Simulation summary

Si2N2O/Si(001) interface, Si dangling bond (backed by three Si, a centre of the Pb family) near the interface, 0.8 Å into the Si from interface 1, total charge 0, reaction: Si• + H2 → Si-H + H / HISS + transition-state theory with a kT/h prefactor (remark: one path at one site in one model; the released atom ends up bonded, not free; an end point may not be fully relaxed; the same calculation in HSE06 missed its lab check) / log10 kf (kf in s⁻¹, ZPE-corrected) at 125 °C 2.9 / log10 kf (kf in s⁻¹, ZPE-corrected) at 400 °C 7.2